With r2SCAN+rVV10, we obtain for Ga7GeAs3S4 [Pm] a theoretical density of 4.58 g/cm^3 and a cohesive energy (E_coh) of 3.67 eV per atom.
Calculations on TaZr7N8 [P6_3/mmc] with r2SCAN yield a V/N of 12 A^3/atom.
Calculations on Ir2Pt8Te3Se17 [Pm] with r2SCAN yield an elastic shear modulus of 24 GPa and a Young's modulus of elasticity of 62 GPa.
With r2SCAN, we obtain for Sc3CS2 [C2/m] a formation enthalpy of -1.8 eV per atom.
Calculations on nitrosyl hexafluorophosphate [R3m] with r2SCAN+rVV10 yield a magnetic moment of 0.0 μ_B/atom.
With r2SCAN, from the optical spectrum, we obtain for Ca2LiGe6 [Amm2] a free-carrier plasma energy of 5.74 eV.
Calculations on Hf(SeO3)2 [P-3] with r2SCAN+D4 yield a formation enthalpy of -1.8 eV per atom.
Calculations on zincblende magnesium telluride with r2SCAN+rVV10 yield a formation enthalpy of -1.0 eV per atom. Experiment gives MgTe (phase not stated) a formation enthalpy of -209.3 kJ/mol (298.15 K).
Calculations on CuGe2O5 [Pnma] (temperature: 300) with r2SCAN (remark: without scattering by spins) yield a lattice thermal conductivity along the most conductive direction at room temperature (BTE, r2SCAN) of 8.51 W/mK, an average lattice thermal conductivity κL at room temperature without isotope scattering (Boltzmann transport equation, r2SCAN) of 4.67 W/mK, a lattice contribution to the thermal conductivity along a at room temperature (Boltzmann transport, r2SCAN functional) of 1.74 W/mK, a lattice thermal conductivity along the b axis at room temperature (BTE, r2SCAN) of 8.51 W/mK and a lattice thermal conductivity along the c axis at room temperature (BTE, r2SCAN) of 3.51 W/mK.
With r2SCAN, we obtain for Sn2AlF7 [C2/m] a theoretical density of 4.24 g/cm^3 and a cohesive energy (E_coh) of 4.58 eV per atom.
Calculations on Ir8Mn [I4/mmm] with r2SCAN yield a formation enthalpy of -0.1 eV per atom.
With r2SCAN, we obtain for the (2 1 2) surface plane of Ga2BeHf [P4/mmm] a surface formation energy of 1.6 J/m^2.
Calculations on Na5NiO4 [Pbca] with r2SCAN yield a magnetic moment of 0.0 μ_B/atom.
Calculations on In10HgCs8 [P4/nnc] with r2SCAN yield a magnetic moment of 0.0 μ_B/atom.
Calculations on NiO [Fm-3m] (temperature: 300, mass of: O, mass: 4.0) with Boltzmann equation in r2SCAN+U, with O's mass set to 4 yield an average frequency-normalised phonon broadening at room temperature from Boltzmann transport in r2SCAN+U with a modified mass for one element of 1.20 %, a fraction of κL due to wave-like tunneling at room temperature from the r2SCAN+U Boltzmann transport equation with one element's atomic mass altered of 0.00 %, a relative contribution of four-phonon processes to the scattering of heat-carrying modes at room temperature, from the r²SCAN+U Boltzmann transport equation with the atomic mass of one element modified of 9.0 % and a Λ50 at room temperature (phonon BTE, r2SCAN+U, mass of one element changed) of 173.2 nm.
With HSE06+D3, we obtain for RaCd2Sb2 [Pnma] a formation enthalpy of -0.6 eV per atom.